DFT results

With SevenNet-0 (machine-learned potential), we obtain for the Hf-Cu-Zn compound HfCuZn6 [#123] (remark: doubtful: it relaxed to a cell whose proportions differ from the given one's by over 8%) an enthalpy of formation of -0.13 eV/atom.

With LDA, we obtain for molybdenum nitride (Mo2N) [#59] an enthalpy of formation of -0.60 eV/atom. In experiments on Mo2N (phase not stated), the formation enthalpy is -19.5 kcal/mol (298 K).

With r²SCAN+rVV10, we obtain for barium hafnium tantalum oxide (Ba2HfTaO6) [#225] an enthalpy of formation of -3.52 eV/atom.

Calculations on scandium gold silicide (ScAu2Si2) [#139] with HSE06 yield an enthalpy of formation of -0.40 eV/atom.